First-principles data

a-InZnO (In:Zn = 1:5), O atom (neighbours Zn at 1.86 Å (which has 3 O), Zn at 1.95 Å (4 O), Zn at 2.14 Å (4 O), In at 2.17 Å (5 O); 2.46 Å from the defect) at an O vacancy (charge +2; the missing O was bonded to 1 In and 3 Zn; nearest metals Zn at 2.0 Å, Zn at 2.2 Å, Zn at 2.5 Å, In at 2.6 Å and In at 3.3 Å), 1 eV line broadening, absolute energy scale set by the measured peak of ZnO / r2SCAN with half a core hole (remark: such values missed their lab check; a learned potential made the glass) / onset of the O K-edge absorption (where the cross-section reaches 0.25 Mb): 531.49 eV / centroid of the O K-edge absorption (over 528 to 548 eV): 538.75 eV / peak energy of the O K-edge absorption (1st of 2 peaks): 533.1 eV / peak energy of the O K-edge absorption (2nd of 2 peaks): 538.2 eV
a-InGaO (In:Ga = 1:5), mean spectrum of 8 random O atoms, quenched sample no. 2, free of defects, convolved with a 1 eV broadening function, energies calibrated on the observed peak of ZnO / r2SCAN with a full core hole (remark: such values missed their lab check; a learned potential made the glass) / onset of the O K-edge absorption (where the cross-section reaches 0.25 Mb): 532.50 eV / centroid of the O K-edge absorption (over 528 to 548 eV): 538.84 eV / peak energy of the O K-edge absorption (1st of 2 peaks): 534.6 eV / peak energy of the O K-edge absorption (2nd of 2 peaks): 538.2 eV
amorphous In-Ga-Zn oxide (In:Ga:Zn = 2:3:1), O atom (neighbours Ga at 1.79 Å (which has 4 O), In at 2.08 Å (5 O), In at 2.11 Å (6 O)), defect-free, quenched sample 8, 1 eV broadening, energy scale calibrated to ZnO's measured peak / r2SCAN with half a core hole (remark: such values missed their lab check; a learned potential made the glass) / onset of the O K-edge absorption (where the cross-section reaches 0.25 Mb): 532.18 eV / centroid of the O K-edge absorption (over 528 to 548 eV): 538.80 eV / peak energy of the O K-edge absorption (1st of 3 peaks): 534.7 eV / peak energy of the O K-edge absorption (2nd of 3 peaks): 537.8 eV / peak energy of the O K-edge absorption (3rd of 3 peaks): 541.6 eV
a-InZnO (In:Zn = 1:2), O atom (neighbours In at 2.09 Å (which has 5 O), In at 2.22 Å (6 O), In at 2.29 Å (6 O), In at 2.31 Å (6 O)), quenched sample no. 6, free of defects, convolved with a 1 eV broadening function, energies calibrated on the observed peak of ZnO / LAK with a full core hole on r2SCAN geometries (remark: such values missed their lab check; a learned potential made the glass) / onset of the O K-edge absorption (where the cross-section reaches 0.25 Mb): 531.24 eV / centroid of the O K-edge absorption (over 528 to 548 eV): 538.09 eV / peak energy of the O K-edge absorption (1st of 2 peaks): 533.5 eV / peak energy of the O K-edge absorption (2nd of 2 peaks): 538.6 eV
amorphous In-Zn oxide (In:Zn = 1:3), O atom (of those within 4 Å) whose 1s level changes most at an O vacancy (charge 0) / r2SCAN with a full core hole (remark: such values missed their lab check; a learned potential made the glass; most sites may ionize in a larger cell; some sites aren't minima in HSE06; some sites include a lasting rearrangement of the glass) / onset of the O K-edge absorption (where the cross-section reaches 0.25 Mb, with 1 eV broadening, calibrated to ZnO's measured peak, mean over 27 sites): 531.61 eV / onset of the O K-edge absorption (where the cross-section reaches 0.25 Mb, with 1 eV broadening, calibrated to ZnO's measured peak, lowest of 27 sites): 530.65 eV / onset of the O K-edge absorption (where the cross-section reaches 0.25 Mb, with 1 eV broadening, calibrated to ZnO's measured peak, highest of 27 sites): 532.39 eV / scatter (1σ) of the onset of the O K-edge absorption (over 27 sites): 0.36 eV / onset of the O K-edge absorption (where the cross-section reaches 0.25 Mb, with 1 eV broadening, calibrated to ZnO's measured peak, mean over the 3 sites where it's bonded to 2 In and 2 Zn): 531.68 eV / onset of the O K-edge absorption (where the cross-section reaches 0.25 Mb, with 1 eV broadening, calibrated to ZnO's measured peak, mean over the 4 sites where it's bonded to 3 In and 1 Zn): 531.26 eV
amorphous Ga-Zn oxide (Ga:Zn = 5:1), O atom (neighbours Ga at 1.84 Å (which has 5 O), Ga at 1.85 Å (4 O), Ga at 1.94 Å (5 O), Ga at 2.30 Å (5 O)), defect-free, quenched sample 2, 1 eV broadening, energy scale calibrated to ZnO's measured peak / LAK with a full core hole on r2SCAN geometries (remark: such values missed their lab check; a learned potential made the glass) / onset of the O K-edge absorption (where the cross-section reaches 0.25 Mb): 533.07 eV / centroid of the O K-edge absorption (over 528 to 548 eV): 539.68 eV / peak energy of the O K-edge absorption (1st of 3 peaks): 534.8 eV / peak energy of the O K-edge absorption (2nd of 3 peaks): 539.5 eV / peak energy of the O K-edge absorption (3rd of 3 peaks): 545.9 eV
non-crystalline In–Ga–Zn oxide with [In]:[Ga]:[Zn] = 2:1:3, O atom (neighbours Zn at 1.94 Å (which has 4 O), Zn at 2.00 Å (5 O), Zn at 2.04 Å (4 O), Zn at 2.17 Å (5 O)), quenched sample no. 7, free of defects, convolved with a 1 eV broadening function, energies calibrated on the observed peak of ZnO / LAK with a full core hole on r2SCAN geometries (remark: such values missed their lab check; a learned potential made the glass) / onset of the O K-edge absorption (where the cross-section reaches 0.25 Mb): 531.70 eV / centroid of the O K-edge absorption (over 528 to 548 eV): 538.31 eV / peak energy of the O K-edge absorption (1st of 4 peaks): 534.7 eV / peak energy of the O K-edge absorption (2nd of 4 peaks): 538.0 eV / peak energy of the O K-edge absorption (3rd of 4 peaks): 540.6 eV / peak energy of the O K-edge absorption (4th of 4 peaks): 544.3 eV
a-GaZnO (Ga:Zn = 1:1), O atom (neighbours Ga at 1.92 Å (which has 4 O), Ga at 1.95 Å (4 O), Ga at 1.98 Å (4 O), Zn at 2.22 Å (4 O)), quenched sample no. 5, free of defects, convolved with a 1 eV broadening function, energies calibrated on the observed peak of ZnO / r2SCAN with a full core hole (remark: such values missed their lab check; a learned potential made the glass) / onset of the O K-edge absorption (where the cross-section reaches 0.25 Mb): 533.37 eV / centroid of the O K-edge absorption (over 528 to 548 eV): 538.41 eV / peak energy of the O K-edge absorption (1st of 2 peaks): 534.9 eV / peak energy of the O K-edge absorption (2nd of 2 peaks): 537.9 eV
non-crystalline In–Ga–Zn oxide with [In]:[Ga]:[Zn] = 1:3:2, O atom (neighbours Ga at 1.93 Å (which has 5 O), Ga at 1.99 Å (5 O), Ga at 2.03 Å (4 O), In at 2.28 Å (5 O); 2.35 Å from the defect) at an O vacancy (charge 0; the missing O was bonded to 1 In and 2 Ga; nearest metals Ga at 1.6 Å, Ga at 1.8 Å, In at 2.5 Å, Ga at 3.0 Å and Zn at 3.2 Å), 1 eV line broadening, absolute energy scale set by the measured peak of ZnO / LAK with a full core hole on r2SCAN geometries (remark: such values missed their lab check; a learned potential made the glass) / onset of the O K-edge absorption (where the cross-section reaches 0.25 Mb): 532.11 eV / centroid of the O K-edge absorption (over 528 to 548 eV): 539.09 eV / peak energy of the O K-edge absorption (1st of 2 peaks): 534.2 eV / peak energy of the O K-edge absorption (2nd of 2 peaks): 543.4 eV
amorphous In-Ga-Zn oxide (In:Ga:Zn = 1:1:4), O atom (of a hydroxyl; neighbours Zn at 2.03 Å (which has 4 O), Zn at 2.12 Å (5 O), In at 2.14 Å (5 O); H at 0.995 Å; 1.0 Å from the defect) at interstitial H (charge +1; as a hydroxyl; nearest metals Zn at 2.4 Å, Zn at 2.4 Å, Zn at 2.4 Å, Zn at 2.6 Å and In at 2.7 Å), 1 eV broadening, energy scale calibrated to ZnO's measured peak / r2SCAN with half a core hole (remark: such values missed their lab check; a learned potential made the glass; includes a lasting rearrangement of the glass) / onset of the O K-edge absorption (where the cross-section reaches 0.25 Mb): 533.07 eV / centroid of the O K-edge absorption (over 528 to 548 eV): 540.47 eV / peak energy of the O K-edge absorption (1st of 2 peaks): 541.5 eV / peak energy of the O K-edge absorption (2nd of 2 peaks): 545.2 eV
non-crystalline In–Ga–Zn oxide with [In]:[Ga]:[Zn] = 3:2:1, O atom (neighbours Ga at 1.86 Å (which has 5 O), In at 2.10 Å (6 O), In at 2.12 Å (6 O)), quenched sample no. 7, free of defects, convolved with a 1 eV broadening function, energies calibrated on the observed peak of ZnO / LAK with a full core hole on r2SCAN geometries (remark: such values missed their lab check; a learned potential made the glass) / onset of the O K-edge absorption (where the cross-section reaches 0.25 Mb): 531.96 eV / centroid of the O K-edge absorption (over 528 to 548 eV): 538.61 eV / peak energy of the O K-edge absorption (1st of 2 peaks): 534.7 eV / peak energy of the O K-edge absorption (2nd of 2 peaks): 540.1 eV
a-GaZnO (Ga:Zn = 2:1), O atom (neighbours Ga at 1.85 Å (which has 4 O), Ga at 1.94 Å (5 O), Ga at 1.99 Å (4 O), Ga at 2.25 Å (5 O)), quenched sample no. 4, free of defects, convolved with a 1 eV broadening function, energies calibrated on the observed peak of ZnO / r2SCAN with a full core hole (remark: such values missed their lab check; a learned potential made the glass) / onset of the O K-edge absorption (where the cross-section reaches 0.25 Mb): 533.03 eV / centroid of the O K-edge absorption (over 528 to 548 eV): 539.01 eV / peak energy of the O K-edge absorption (1st of 4 peaks): 534.8 eV / peak energy of the O K-edge absorption (2nd of 4 peaks): 538.1 eV / peak energy of the O K-edge absorption (3rd of 4 peaks): 539.8 eV / peak energy of the O K-edge absorption (4th of 4 peaks): 545.0 eV
InGaZnO4 (amorphous, quench rate = 270 K/ps), O atom (of a hydroxyl; neighbours Zn at 2.04 Å (which has 5 O), In at 2.22 Å (6 O); H at 0.972 Å; 0.97 Å from the defect) at interstitial H (charge +1; as a hydroxyl; nearest metals Zn at 2.5 Å, Ga at 2.6 Å, In at 2.6 Å, Zn at 2.9 Å and In at 3.1 Å), 1 eV line broadening, absolute energy scale set by the measured peak of ZnO / r2SCAN with half a core hole (remark: such values missed their lab check; a learned potential made the glass) / onset of the O K-edge absorption (where the cross-section reaches 0.25 Mb): 533.07 eV / centroid of the O K-edge absorption (over 528 to 548 eV): 539.69 eV / peak energy of the O K-edge absorption (1st of 3 peaks): 535.9 eV / peak energy of the O K-edge absorption (2nd of 3 peaks): 538.3 eV / peak energy of the O K-edge absorption (3rd of 3 peaks): 546.0 eV
amorphous In-Ga-Zn oxide (In:Ga:Zn = 1:2:1), O atom (neighbours Ga at 1.85 Å (which has 4 O), Ga at 1.94 Å (5 O), In at 2.20 Å (6 O)), defect-free, quenched sample 6, 1 eV broadening, energy scale calibrated to ZnO's measured peak / r2SCAN with a full core hole (remark: such values missed their lab check; a learned potential made the glass) / onset of the O K-edge absorption (where the cross-section reaches 0.25 Mb): 532.03 eV / centroid of the O K-edge absorption (over 528 to 548 eV): 538.82 eV / peak energy of the O K-edge absorption (1st of 3 peaks): 534.1 eV / peak energy of the O K-edge absorption (2nd of 3 peaks): 538.5 eV / peak energy of the O K-edge absorption (3rd of 3 peaks): 541.0 eV
amorphous In-Zn oxide (In:Zn = 2:1), O atom (neighbours Zn at 2.03 Å (which has 4 O), Zn at 2.10 Å (5 O), In at 2.10 Å (5 O), In at 2.10 Å (6 O)), defect-free, quenched sample 1, 1 eV broadening, energy scale calibrated to ZnO's measured peak / LAK with a full core hole on r2SCAN geometries (remark: such values missed their lab check; a learned potential made the glass) / onset of the O K-edge absorption (where the cross-section reaches 0.25 Mb): 531.19 eV / centroid of the O K-edge absorption (over 528 to 548 eV): 538.67 eV / peak energy of the O K-edge absorption (1st of 4 peaks): 533.1 eV / peak energy of the O K-edge absorption (2nd of 4 peaks): 537.9 eV / peak energy of the O K-edge absorption (3rd of 4 peaks): 541.2 eV / peak energy of the O K-edge absorption (4th of 4 peaks): 544.1 eV
am-In2O3, O atom (neighbours In at 2.09 Å (which has 5 O), In at 2.15 Å (5 O), In at 2.19 Å (5 O), In at 2.31 Å (6 O)), quenched sample no. 7, free of defects, convolved with a 1 eV broadening function, energies calibrated on the observed peak of ZnO / r2SCAN with a full core hole (remark: such values missed their lab check; a learned potential made the glass) / onset of the O K-edge absorption (where the cross-section reaches 0.25 Mb): 531.34 eV / centroid of the O K-edge absorption (over 528 to 548 eV): 538.65 eV / peak energy of the O K-edge absorption (1st of 2 peaks): 532.9 eV / peak energy of the O K-edge absorption (2nd of 2 peaks): 539.8 eV